Simulation summary

At the MACE-MPA-0 (machine-learned potential) level, Ag1 Al3 Na2 O6 (C2/c) shows a B_0 of 144 GPa.